Calculated properties

Compound  Case  Functional  Remark  Result
(111)-oriented CoSi₂ with a bare surface ending in the atomic planes Si, Co, Si  surface Co atom (bonded to H and 7 Si; 0.6 Å below the adsorbate-free surface's top heavy atom) beside reacted SiH2(NEt2)2 (split into C8H21N2Si (on Co and Si) and H (on Co)), at a coverage of 0.91/nm²  r2SCAN+rVV10  other products may be lower  d_Co-H 1.57 angstrom; smallest bond length d(Co–Si) 2.26 angstrom; longest Co–Si bond length 2.36 angstrom
uncovered (0001) face of cobalt  surface Co atom (bonded to H and 9 Co; level with the adsorbate-free surface's top heavy atom; one of 3 alike) beside reacted EtSH (split into C2H5S (on Co) and H (on Co)), at a coverage of 1.19/nm²  r2SCAN+rVV10  other products may be lower  d_Co-H 1.74 angstrom; shortest Co–Co bond length 2.40 angstrom; maximum Co–Co bond length 2.51 angstrom